r2SCAN+U gives MnPd₂F₇ in P2₁ a volume of 13.1 Å³/atom.

DFT-PBE gives Ca₇Ge in Cmcm a volume of 37.9 Å³/atom.

DFT-PBE gives CaTiH3 in Pm-3m a volume of 11.0 Å³/atom.

a learned potential, harmonic, on a structure that the potential relaxed and DFT didn't gives Li₂CaBeN₂ in R-3m a lowest optical phonon at Γ (negative if imaginary) by a learned potential of 241 cm⁻¹, a highest phonon at Γ without the LO shift by a learned potential of 1260 cm⁻¹, a lowest phonon among the waves that double the cell (negative if imaginary) by a learned potential of 82 cm⁻¹, a most imaginary phonon (negative, or 0 if there is none) by a learned potential of 0 cm⁻¹, a top of the phonon spectrum by a learned potential of 1337 cm⁻¹ and a mean phonon frequency by a learned potential of 428 cm⁻¹.

r2SCAN+rVV10 predicts that TlInSnTe4 in I-4 has a theoretical band gap of 1.20 eV.

DFT-r2SCAN predicts that KTlTe₂ in I4/mcm has a volume of 35.7 Å³/atom.

DFT-PBE gives Ho3Au4 in R-3 a shear modulus of 28.8 GPa and a Young's modulus of 78 GPa.

r2SCAN+rVV10 predicts that Cu₂MnSiSe₄ in Pc has a volume of 21.4 Å³/atom.

DFT-HSE06 predicts that scheelite-type rubidium perrhenate has a theoretical least direct gap of 5.80 eV.

r2SCAN+U gives MnRuO4 in P21/c a formation energy of -1.57 eV/atom.

r2SCAN+U gives Cs2CrSnCl6 in I4/mmm a largest atomic moment of 3.48 μB, a magnetisation of 0.00 T and a lead of parallel spins over the best other order of -1 meV per magnetic atom.

DFT-PBE gives LuZrAs in P4/nmm a theoretical band gap of 0.00 eV.